First-principles data

Ca3Pd2Ag7 in C2/m, neutral Pd vacancy, 36-atom cell, from the pure elements | HSE06 (remark: doubtful: it includes the strain energy of another functional's geometry) | ΔEf: 1.17 eV
tetragonal GaIr2LaGe in P4/nmm, neutral native gallium interstitial, cell size N_atoms = 30 | HISS | density of electronic states g(E) within roughly 0.4 eV on either side of the Fermi level: 0.318 states/eV per atom
Pb6SSe2Te3 in P3m1, neutral Pb vacancy (site 4 of 6), 36-atom cell | HSE06 | theoretical widest band gap in the vicinity of the Fermi level: 0.830 eV | theoretical gap between the highest occupied and lowest unoccupied levels: 0.000 eV
hexagonal RuWHfC in P-6m2, neutral native carbon interstitial, supercell size: 32 atoms, reference: pure elements | r2SCAN | ΔEf: 0.09 eV
marcasite iron disulphide in Pnnm, (100) surface, 4.4 Å slab | rSCAN (remark: doubtful: it includes the strain energy of another functional's geometry) | surface energy γ: 2.06 J/m2
cubic Cd3Zr in Pm-3m, neutral carbon interstitial, cell size N_atoms = 32 | PBEsol | density of electronic states g(E) within roughly 0.4 eV on either side of the Fermi level: 0.638 states/eV per atom
hexagonal NiFeGe, (11-20) surface, 8.0 Å slab | r2SCAN (remark: not the ground state) | density of electronic states g(E) within roughly 0.2 eV on either side of the Fermi level: 0.598 states/eV per atom | spin polarization P close to the Fermi level: -32.97 % | max. atomic spin moment ms: 2.989 Bohr magnetons
HfZr3TiN5 in I4mm | vdW-DF-cx | density of electronic states g(E) within roughly 0.4 eV on either side of the Fermi level: 0.361 states/eV per atom
CaSn4Se6 in Cmm2, (100) surface, 8.7 Å film | PBEsol+D3 | density of electronic states g(E) within roughly 0.2 eV on either side of the Fermi level: 0.429 states/eV per atom
monoclinic Al3NiRu4Ge2 in C2/m | HSE06 | density of electronic states g(E) within roughly 0.4 eV on either side of the Fermi level: 0.135 states/eV per atom | enthalpy of mixing ΔH_mix from the C2/m end members Ru4NiGe5 and Ru4NiAl5: -99.05 meV/atom
hexagonal PtBaTe in P63/mmc, neutral oxygen interstitial, supercell size: 24 atoms, reference: pure elements | PBEsol | ΔEf: -1.72 eV
tetragonal BiSr3S4 in I4/mmm, (100) surface, 12.0 Å slab | r2SCAN | average nearest-neighbor distance: 2.914 Å | vertical distance between the film's topmost and bottommost nuclei: 9.483 Å | smallest interatomic separation: 2.651 Å